Calculated properties

OH-terminated amorphous HfO2 (6.7 OH nm⁻²), Hf atom (bonded to 4 N, and to O of the surface) of intact adsorbed Hf(NMe2)4, areal coverage of 0.84 per square nanometer by HSE06 ΔSCF on r²SCAN+rVV10 geometries (remark: not checked against measurements; one small patch, and a learned potential made the glass; at best metastable, as a reacted form is lower; a bond of the surface opens; less sure for a transition metal in a compound) => core-level Hf 4f7/2 binding-energy shift (relative to Hf bonded to 4 N in gaseous Hf(NMe2)4) -0.07 eV
α-cristobalite SiO2(101) with 4.9 single silanols per nm², Hf atom (in Cl3H2HfO3Zr; bonded to 3 O, and to 2 O of the surface) of the adsorbed product of the step Hf-O-H* + ZrCl4 → Hf-O-ZrCl3* + HCl (earlier: HfCl4 binds at O-H and loses Cl as HCl, then H2O replaces the grafted group's Cl with OH, releasing HCl (three times)), coverage 0.61 per nm² by PBEsol ΔSCF on r²SCAN+rVV10 geometries (remark: not checked against measurements; the product may have lower forms; less sure for a transition metal in a compound) => core-level Hf 4f7/2 binding-energy shift (relative to Hf bonded to 4 Cl in gaseous HfCl4) -1.16 eV